DFT results

Q: What does r²SCAN+rVV10 with HSE06 band edges give for Pd(001) on MgTiO3(0001)?
A: The φ_Bn is 2.41 eV.

Q: What does r²SCAN with hybrid band edges give for Al0.9Si0.1O1.55 on 4H-SiC (remark: a learned potential made the glass; this method failed a lab check: barrier for electrons)?
A: The ΔE_c (insulator relative to the semiconductor) is 1.22 eV.

Task: estimate the r²SCAN+rVV10 with HSE06 band edges result for P4/mmm Sr2Nb5O9(001) on P-4m2 AlGaAs2(100) [zincblende (110)] (remark: this method failed a lab check: a barrier's change between two metals on one substrate).
Answer: φ_Bn 0.374 eV and φ_Bp 1.38 eV

Q: What does r²SCAN+rVV10 with HSE06 band edges give for TaRu(110) (P4/mmm) on a Mg2PN3(100) (Cmc21) substrate (remark: this method failed a lab check: a barrier's change between two metals on one substrate)?
A: The φ_Bn is 2.60 eV and the φ_Bp is 2.55 eV.